DFT results

TlFr₄IBr₄ (#99) was studied in HSE06, where its calculated minimum direct band gap equals 3.48 eV.

Within r2SCAN, Ir₄MgYB₄ (#22) (spin polarization neglected) is found to have a rigidity modulus of 50 GPa and a Young modulus of 139 GPa.

Tl₂Rh₃Sc (#164) was studied in r2SCAN, where its net spin moment equals 0.00 μ_B/atom.

Within PBE, NaB₂F₇ (#15) is found to have a calculated energy band gap of 7.97 eV.